MnRuSb6 (C2/m) / r2SCAN+rVV10 / on-site magnetic moment m_Mn: 3.40 Bohr magnetons / on-site magnetic moment m_Ru: -0.10 Bohr magnetons
CsTlV2Br8 (R-3) / r2SCAN+U+rVV10 / m* of holes parallel to the (001) plane: 3.0 mₑ / mh* along c: 9.7 mₑ
Dy3O4Br (Cmcm) / DFT-r2SCAN / cell volume per atom: 17.2 Å³/atom
NbMn3Pd12 (P4/mmm) / DFT-r2SCAN / DOS(EF): 0.55 per eV per atom
IrZn (C2/m) / DFT-r2SCAN / average Bader volume of Ir: 17.3 Å^3 / average Bader volume of Zn: 10.4 Å^3
ordered KI0.5Br0.125Cl0.375 (R-3m) / r2SCAN+rVV10 / occupation n_3p per K atom: 6.0 / mean energy of the filled potassium 3p states measured from the valence band edge: -12.31 eV / occupation n_5p per I atom: 5.7 / mean energy of the filled iodine 5p states measured from the valence band edge: -0.64 eV / occupation n_4p per Br atom: 5.8 / mean energy of the filled bromine 4p states measured from the valence band edge: -1.46 eV
SrBiO3 (R-3) / DFT-r2SCAN / interband ε2 at 0.5 eV: 19 / interband ε2 at 0.75 eV: 3.7 / interband ε2 at 1 eV: 0.84 / interband ε2 at 1.25 eV: 0.39 / interband ε2 at 1.5 eV: 0.18 / interband ε2 at 2 eV: 0.02
YZn2Si2 (I4/mmm) / DFT-r2SCAN / bandwidth of hyperbolic dispersion: 0.00 eV / avg. Im ε_inter for λ from 800 to 2500 nm: 29
C16H15N3O2 (P-1) / r2SCAN+rVV10 / E_form: -0.16 eV per atom
MoRh2Pt6 (P4_2/mnm) / DFT-r2SCAN / unscreened plasma frequency: 4.59 eV / root-mean-square Fermi velocity: 3.43 ×10⁵ m/s / product of resistivity and mean free path: 9.21 ×10⁻¹⁶ Ω m² / lowest free-carrier plasma energy: 4.34 eV / maximum Drude plasma frequency: 4.72 eV / ρ × λ (best axis): 8.75 ×10⁻¹⁶ Ω m²
LaPt3Al2 (P6/mmm) / DFT-r2SCAN / CIELAB lightness L*: 78 / CIELAB a*: 2 / CIELAB b*: 2 / C*ab: 3
Sr2RuRhSi2 (P-4m2) / DFT-r2SCAN / compression modulus: 38 GPa
GdDyO2(OH)2 (Pm) / r2SCAN shifted to the HSE06 gap (remark: 4f levels left out) / direct optical absorption onset E_onset at 1 μm⁻¹: 6.07 eV / calculated energy difference ΔE (absorption onset minus band gap): 0.51 eV / direct optical absorption onset E_onset at 10 μm⁻¹: 6.34 eV / α_dir(589 nm): 0.00 per μm / ideal solar conversion efficiency of a 0.5 micron thick PV cell without phonon-assisted absorption: 0.0 %
Pd8SnGe2 (Immm) / DFT-r2SCAN / Vzz at the Sn nucleus: -3.73 ×10²¹ V/m² / η of the EFG at Sn: 0.75 / Vzz at the Ge nucleus: 5.09 ×10²¹ V/m² / η of the EFG at Ge: 0.23 / magnitude of the Ge quadrupole coupling constant: 24.1 MHz / highest NQR transition frequency for Ge: 4.00 MHz
Y3RhIr2In3 (P-62m) / DFT-r2SCAN / NN Rh–In separation: 2.73 Å / NN Ir–In separation: 2.84 Å / NN Y–Ir separation: 2.99 Å
PbTiV2O8 (Cc) / DFT-r2SCAN / cell volume per atom: 14.6 Å³/atom